First-principles data

Formula, Symmetry, Case, Functional, Remark, Result
D019 Fe₃Ga(101̄0) slab, -, 4.4 Å thick film, MACE-MPA-0 (machine-learned potential), -, γ_surf 1.54 J/m^2
AuCu₃NiZr, No. 160, -, r²SCAN, -, formation energy per atom -0.33 eV/atom
Au₂CoSc₃, No. 123, -, PET-OMat-S (machine-learned potential), -, bulk modulus B 108 GPa
scandium niobate (ScNbO₄), No. 15, "(010) surface, 5.2 Å thick film", r²SCAN, "doubtful: the cells may differ in a second way, such as a distortion that only some of them made, so their differences needn't come from the stated change", γ_surf 1.11 J/m^2
BaSr2CrF8, P-1, "(110) surface, 7.1 Å film", HSE06, -, largest local magnetic moment (spin contribution) 3.293 μ_B
Cu₂O₅Y₂, No. 62, "Au substituting for Cu (Au_{Cu}) (4-fold site), sublattice concentration 1/8", HISS, -, calculated maximum bandgap in the neighbourhood of the Fermi energy 2.544 eV; calculated energy gap between occupied and unoccupied states 0.063 eV
Co₂MgP₂, No. 139, "In substituting for Mg (In_{Mg}), sublattice concentration 1/5", PET-OMat-S (machine-learned potential), -, energy of substitution 1.74 eV
AgFe₅Ge₂, No. 115, middle dopant–dopant configuration, MGGAC, -, density of states within about 0.4 eV of the Fermi energy 0.499 states/eV per atom; spin polarization near the Fermi level -37.75 %; total spin magnetic moment of the cell 26.92 μ_B; largest local magnetic moment (spin contribution) 2.874 μ_B
AgAuPdSc, No. 119, -, LDA, doubtful: it includes the strain energy of another functional's geometry, formation energy per atom -0.64 eV/atom
B2 AlPd, No. 221, "Pt substituting for Al (Pt_{Al}), sublattice concentration 1/16", optB88-vdW, doubtful: it includes the strain energy of another functional's geometry, energy of substitution 0.38 eV
MnFeIr2Co2Ga2, P-4m2, -, r²SCAN, -, density of states within about 0.4 eV of the Fermi energy 0.414 states/eV per atom; spin polarization near the Fermi level 10.64 %; largest local magnetic moment (spin contribution) 3.467 μ_B
O₆ScTi₂V, No. 146, -, LDA, -, density of states within about 0.4 eV of the Fermi energy 0.474 states/eV per atom; spin polarization near the Fermi level -11.44 %; largest local magnetic moment (spin contribution) 1.901 μ_B